Calculated properties

* non-crystalline In-Zn oxide of metal composition In:Zn = 1:3, In atom (bonded to 5 O; 3.29 Å from the defect) at an O vacancy holding two H (charge +2; as one H on metal and a hydroxyl; the missing O was bonded to 1 In and 3 Zn; nearest metals In at 1.9 Å, Zn at 2.2 Å, Zn at 2.2 Å, Zn at 2.3 Å and In at 3.3 Å): LAK on r2SCAN geometries (remark: such values missed their lab check, which had only other elements; a learned potential made the glass) C_Q (e²qQ/h) of ¹¹⁵In 286 MHz
* amorphous InGaZnO_x (In/Ga/Zn molar ratio 10/1/1), In atom (bonded to 5 O at 2.11 to 2.17 Å), pristine structure from quench run 6: r2SCAN (remark: such values missed their lab check, which had only other elements; a learned potential made the glass) C_Q (e²qQ/h) of ¹¹⁵In 251 MHz, quadrupolar asymmetry parameter ηQ 0.25
* non-crystalline In-Ga oxide of metal composition In:Ga = 3:1, In atom (bonded to 5 O; 3.98 Å from the defect) at an O vacancy (charge +2; the missing O was bonded to 3 In and 1 Ga; nearest metals Ga at 2.0 Å, In at 2.3 Å, In at 2.7 Å, In at 2.8 Å and In at 3.1 Å): HSE06 on r2SCAN geometries (remark: such values missed their lab check, which had only other elements; a learned potential made the glass; the sign means little, as η is near 1) C_Q (e²qQ/h) of ¹¹⁵In -140 MHz
* amorphous In-Zn oxide (In:Zn = 5:1), In atom (bonded to 5 O; 2.69 Å from the defect) at interstitial H (charge -1; as a hydroxyl; nearest metals Zn at 2.3 Å, Zn at 2.6 Å, In at 2.7 Å, In at 2.7 Å and In at 3.0 Å): HSE06 on r2SCAN geometries (remark: such values missed their lab check, which had only other elements; a learned potential made the glass; it may ionize in a larger cell; metals trap two of the electrons, and in HSE06 such forms are almost never as stable as charge +1; includes a lasting rearrangement of the glass) C_Q (e²qQ/h) of ¹¹⁵In 278 MHz
* non-crystalline In-Zn oxide of metal composition In:Zn = 1:5, In atom (bonded to 5 O; 3.94 Å from the defect) at interstitial H (charge -1; as H on metal; nearest metals Zn at 1.6 Å, Zn at 1.8 Å, Zn at 2.2 Å, Zn at 3.3 Å and Zn at 3.3 Å): HSE06 on r2SCAN geometries (remark: such values missed their lab check, which had only other elements; a learned potential made the glass; usually not the lowest form at this charge; includes a lasting rearrangement of the glass) C_Q (e²qQ/h) of ¹¹⁵In 349 MHz
* amorphous InGaZnO4, In atom (bonded to 6 O; 2.48 Å from the defect) at interstitial H (charge +1; as a hydroxyl; nearest metals In at 2.5 Å, Zn at 2.5 Å, Zn at 2.5 Å, Ga at 2.8 Å and Zn at 3.1 Å): LAK on r2SCAN geometries (remark: such values missed their lab check, which had only other elements; a learned potential made the glass) C_Q (e²qQ/h) of ¹¹⁵In 256 MHz
* amorphous InGaZnO_x (In/Ga/Zn molar ratio 4/1/1), In atom (bonded to 5 O; to 6 O without the defect; 2.79 Å from the defect) at an O vacancy (charge 0; the missing O was bonded to 3 In; nearest metals In at 1.5 Å, In at 2.3 Å, In at 2.8 Å, In at 3.8 Å and In at 3.9 Å): r2SCAN (remark: such values missed their lab check, which had only other elements; a learned potential made the glass; includes a lasting rearrangement of the glass) C_Q (e²qQ/h) of ¹¹⁵In 252 MHz, quadrupolar asymmetry parameter ηQ 0.14
* amorphous In-Ga oxide (In:Ga = 1:2), In atom (bonded to 6 O at 2.05 to 2.62 Å), defect-free, quenched sample 3: r2SCAN (remark: such values missed their lab check, which had only other elements; a learned potential made the glass) C_Q (e²qQ/h) of ¹¹⁵In 400 MHz, quadrupolar asymmetry parameter ηQ 0.83
* amorphous InGaZnO_x (In/Ga/Zn molar ratio 5/1/3), In atom (with a share of the trapped electrons; neighbours O at 2.08, 2.10, 2.14 and 2.25 Å; nearest metal In at 2.84 Å; 4.87 Å from the defect) at interstitial H (charge -1; as a hydroxyl; nearest metals In at 2.5 Å, In at 2.5 Å, Zn at 2.5 Å, In at 2.6 Å and In at 2.7 Å): HSE06 on r2SCAN geometries (remark: such values missed their lab check, which had only other elements; a learned potential made the glass; it may ionize in a larger cell; metals trap two of the electrons, and in HSE06 such forms are almost never as stable as charge +1; includes a lasting rearrangement of the glass) C_Q (e²qQ/h) of ¹¹⁵In -98 MHz, quadrupolar asymmetry parameter ηQ 0.71
* amorphous InGaZnO_x (In/Ga/Zn molar ratio 1/4/1), In atom (bonded to 6 O at 2.12 to 2.31 Å), pristine structure from quench run 6: r2SCAN (remark: such values missed their lab check, which had only other elements; a learned potential made the glass) C_Q (e²qQ/h) of ¹¹⁵In -133 MHz, quadrupolar asymmetry parameter ηQ 0.84
* non-crystalline In-Zn oxide of metal composition In:Zn = 2:1, In atom (bonded to 6 O; 3.76 Å from the defect) at an O vacancy holding one H (charge +1; as H on metal; the missing O was bonded to 3 In; nearest metals In at 2.1 Å, In at 2.2 Å, In at 2.5 Å, Zn at 3.1 Å and Zn at 3.1 Å): LAK on r2SCAN geometries (remark: such values missed their lab check, which had only other elements; a learned potential made the glass) C_Q (e²qQ/h) of ¹¹⁵In 201 MHz
* non-crystalline In-Zn oxide of metal composition In:Zn = 1:1, In atom (bonded to 5 O; 3.32 Å from the defect) at an O vacancy holding one H (charge -1; as H on metal; the missing O was bonded to 1 In and 3 Zn; nearest metals Zn at 2.2 Å, Zn at 2.2 Å, Zn at 2.2 Å, In at 2.3 Å and Zn at 2.7 Å): LAK on r2SCAN geometries (remark: such values missed their lab check, which had only other elements; a learned potential made the glass; it may ionize in a larger cell; metals trap two of the electrons, and in HSE06 such forms are almost never as stable as charge +1; the sign means little, as η is near 1) C_Q (e²qQ/h) of ¹¹⁵In -119 MHz
* non-crystalline In-Ga oxide of metal composition In:Ga = 1:5, In atom (bonded to 6 O; 3.85 Å from the defect) at an O vacancy (charge +2; the missing O was bonded to 3 Ga; nearest metals Ga at 2.1 Å, Ga at 2.3 Å, Ga at 2.7 Å, Ga at 2.7 Å and Ga at 3.8 Å): LAK on r2SCAN geometries (remark: such values missed their lab check, which had only other elements; a learned potential made the glass) C_Q (e²qQ/h) of ¹¹⁵In -227 MHz
* amorphous InGaZnO_x (In/Ga/Zn molar ratio 2/1/3), In atom (bonded to 4 O and 1 H; to 5 O without the defect; 1.88 Å from the defect) at interstitial H (charge -1; as H on metal; nearest metals Zn at 1.7 Å, In at 1.9 Å, Zn at 2.9 Å, Zn at 3.4 Å and Ga at 3.5 Å): r2SCAN (remark: such values missed their lab check, which had only other elements; a learned potential made the glass; usually not the lowest form at this charge; includes a lasting rearrangement of the glass) C_Q (e²qQ/h) of ¹¹⁵In 223 MHz, quadrupolar asymmetry parameter ηQ 0.32
* amorphous InGaZnO_x (In/Ga/Zn molar ratio 3/1/1), In atom (bonded to 6 O; to 5 O without the defect; 3.73 Å from the defect) at an O vacancy (charge 0; the missing O was bonded to 2 In and 2 Zn; nearest metals Zn at 1.5 Å, In at 1.9 Å, In at 2.3 Å, Zn at 2.3 Å and Zn at 3.5 Å): HSE06 on r2SCAN geometries (remark: such values missed their lab check, which had only other elements; a learned potential made the glass; it may ionize in a larger cell) C_Q (e²qQ/h) of ¹¹⁵In 308 MHz
* non-crystalline In-Zn oxide of metal composition In:Zn = 1:2, In atom (bonded to 5 O and 1 H; to 6 O without the defect; 2.10 Å from the defect) at an O vacancy holding two H (charge +2; as one H on metal and a hydroxyl; the missing O was bonded to 1 In and 3 Zn; nearest metals Zn at 1.9 Å, Zn at 2.0 Å, In at 2.2 Å, Zn at 2.2 Å and Zn at 2.8 Å): LAK on r2SCAN geometries (remark: such values missed their lab check, which had only other elements; a learned potential made the glass) C_Q (e²qQ/h) of ¹¹⁵In 128 MHz
* amorphous In2O3, In atom (bonded to 5 O; to 6 O without the defect; 2.38 Å from the defect) at an O vacancy (charge 0; the missing O was bonded to 4 In; nearest metals In at 1.9 Å, In at 2.0 Å, In at 2.4 Å, In at 2.5 Å and In at 3.6 Å): LAK on r2SCAN geometries (remark: such values missed their lab check, which had only other elements; a learned potential made the glass; it may ionize in a larger cell) C_Q (e²qQ/h) of ¹¹⁵In 134 MHz
* amorphous InGaZnO_x (In/Ga/Zn molar ratio 1/3/6), In atom (bonded to 6 O; 3.83 Å from the defect) at an O vacancy (charge +2; the missing O was bonded to 1 Ga and 2 Zn; nearest metals Zn at 2.3 Å, Zn at 2.4 Å, Ga at 2.5 Å, Zn at 2.9 Å and Ga at 3.0 Å): LAK on r2SCAN geometries (remark: such values missed their lab check, which had only other elements; a learned potential made the glass) C_Q (e²qQ/h) of ¹¹⁵In -233 MHz
* amorphous InGaZnO_x (In/Ga/Zn molar ratio 5/1/6), In atom (bonded to 5 O; to 6 O without the defect; 3.50 Å from the defect) at interstitial H (charge -1; as H on metal; nearest metals In at 1.8 Å, In at 1.9 Å, In at 2.8 Å, Ga at 3.1 Å and In at 3.5 Å): r2SCAN (remark: such values missed their lab check, which had only other elements; a learned potential made the glass; usually not the lowest form at this charge; includes a lasting rearrangement of the glass) C_Q (e²qQ/h) of ¹¹⁵In 195 MHz, quadrupolar asymmetry parameter ηQ 0.51
* amorphous InGaZnO_x (In/Ga/Zn molar ratio 3/2/1), In atom (bonded to 6 O; 2.63 Å from the defect) at interstitial H (charge +1; as a hydroxyl; nearest metals Ga at 2.4 Å, In at 2.6 Å, Ga at 2.7 Å, Ga at 3.1 Å and Ga at 3.2 Å): LAK on r2SCAN geometries (remark: such values missed their lab check, which had only other elements; a learned potential made the glass; includes a lasting rearrangement of the glass) C_Q (e²qQ/h) of ¹¹⁵In 120 MHz
* amorphous InGaZnO_x (In/Ga/Zn molar ratio 2/1/2), In atom (bonded to 6 O; 3.04 Å from the defect) at interstitial H (charge +1; as a hydroxyl; nearest metals Zn at 2.4 Å, Zn at 2.5 Å, Zn at 2.5 Å, In at 2.6 Å and In at 3.0 Å): r2SCAN (remark: such values missed their lab check, which had only other elements; a learned potential made the glass; includes a lasting rearrangement of the glass) C_Q (e²qQ/h) of ¹¹⁵In 181 MHz, quadrupolar asymmetry parameter ηQ 0.79
* amorphous InGaZnO_x (In/Ga/Zn molar ratio 3/1/2), In atom (bonded to 6 O; 3.78 Å from the defect) at an O vacancy holding one H (charge +1; as H on metal; the missing O was bonded to 1 In and 2 Zn; nearest metals Zn at 1.9 Å, Zn at 2.0 Å, In at 2.1 Å, In at 3.3 Å and Ga at 3.4 Å): LAK on r2SCAN geometries (remark: such values missed their lab check, which had only other elements; a learned potential made the glass) C_Q (e²qQ/h) of ¹¹⁵In -254 MHz
* amorphous In-Ga oxide (In:Ga = 1:1), In atom (bonded to 6 O; 3.52 Å from the defect) at an O vacancy with one H 2.5 Å away (charge -1; as H on metal; the missing O was bonded to 3 In; the metals nearest to the vacant site are In at 1.6 Å, In at 1.9 Å, In at 2.2 Å, Ga at 3.2 Å and In at 3.5 Å): LAK on r2SCAN geometries (remark: such values missed their lab check, which had only other elements; a learned potential made the glass; metals trap two of the electrons, and in HSE06 such forms are almost never as stable as charge +1) C_Q (e²qQ/h) of ¹¹⁵In -372 MHz
* non-crystalline In-Ga oxide of metal composition In:Ga = 2:1, In atom (bonded to 5 O and 1 H; to 6 O without the defect; 1.90 Å from the defect) at interstitial H (charge -1; as H on metal; nearest metals Ga at 1.7 Å, In at 1.9 Å, Ga at 3.0 Å, In at 3.2 Å and In at 3.4 Å): LAK on r2SCAN geometries (remark: such values missed their lab check, which had only other elements; a learned potential made the glass; the structure isn't a minimum in HSE06; usually not the lowest form at this charge) C_Q (e²qQ/h) of ¹¹⁵In -171 MHz